Calculated properties

Calculations on BaFeNiAs2 (space group #119) with r2SCAN yield a volume of 20.6 Å³/atom.

Calculations on CaYPt2Ga4 (space group Amm2) with r2SCAN yield a states at the Fermi level per eV per atom of its element (Ca 3d) of 0.33, a states at the Fermi level per eV per atom of its element (Y 4d) of 0.68, a states at the Fermi level per eV per atom of its element (Pt 5d) of 0.21, a states at the Fermi level per eV per atom of its element (Ga 4s) of 0.041 and a states at the Fermi level per eV per atom of its element (Ga 4p) of 0.35.

With r2SCAN, we obtain for La2RhPt9 (space group Cmmm) a reflectance (450 nm) of 59 %, a reflectance (550 nm) of 63 %, a reflectance (633 nm) of 63 % and a reflectance (650 nm) of 63 %.

With HSE06, we obtain for Li2GdScF8 (space group #82) a calculated least direct gap of 8.88 eV.

With r2SCAN, we obtain for YPt3Sb (space group I4mm) a field gradient Vzz (Y) of 9.08 ×10²¹ V/m², a field gradient's asymmetry (Y) of 0.00, a field gradient Vzz (Sb) of -12.5 ×10²¹ V/m², a field gradient's asymmetry (Sb) of 0.00, a quadrupole coupling size (Sb) of 164 MHz and a highest NQR line (Sb) of 49.2 MHz.

With r2SCAN shifted to the HSE06 gap, we obtain for BaCa2O3 (space group #164) a refractive index at long wavelengths of 1.89, an electronic permittivity of 3.57, a refractive index at 589 nm of 1.93, a birefringence at long wavelengths of 0.005, a birefringence at 589 nm of 0.009 and a Abbe number of 32.

With r2SCAN, we obtain for AuAl7 (space group #225) an electrons per atom (filled shells, Au 5d) of 9.5, a band centre from the Fermi level (filled shells, Au 5d) of -6.08 eV, an electrons per atom (filled shells, Al 3p) of 2.1 and a band centre from the Fermi level (filled shells, Al 3p) of -4.64 eV.

With r2SCAN with spin–orbit coupling, we obtain for LaHP2O7·3H2O (space group #41) a r2SCAN gap with the coupling of 5.78 eV.

With r2SCAN+rVV10, we obtain for K2MgInCl6 (space group R-3m) an energy of formation of -1.93 eV/atom.

Calculations on LaBi3S6 (space group #11) with r2SCAN+rVV10 yield a field gradient Vzz (La) of -4.51 ×10²¹ V/m², a field gradient's asymmetry (La) of 0.67, a quadrupole coupling size (La) of 22.5 MHz and a highest NQR line (La) of 4.59 MHz.

With r2SCAN, we obtain for Heusler Fe2CrAl a states at the Fermi level of 0.60 per eV per atom.

Calculations on Ruddlesden–Popper Cs2SnI2Cl2 (space group #139) with r2SCAN+rVV10 yield an electron mass (in the ab plane) of 0.25 m_e and an electron mass (along c) of 2.8 m_e.